Computed values

TiVO4 (space group Cm) by GGA-PBE → avg. distance from V to its 5 NNs 1.907 Å, avg. distance from Ti to its 5 NNs 1.934 Å
HfTiV2O8 (space group Cm, no. 8) by GGA-PBEsol → avg. distance from V to its 5 NNs 1.902 Å